First-principles data

## Co1 Mn1 Ni1 W1 [Fmmm]
r2SCAN meta-GGA results
remark: doubtful: it includes the strain energy of another functional's geometry
energy of mixing from Mn2CoNi and W2CoNi in the Pmmm structure: -50.03 meV/atom

## Co2 Mn1 Ni2 W3 [Fmm2]
r2SCAN meta-GGA results
remark: doubtful: it includes the strain energy of another functional's geometry
energy of mixing from Mn2CoNi and W2CoNi in the Pmmm structure: -17.27 meV/atom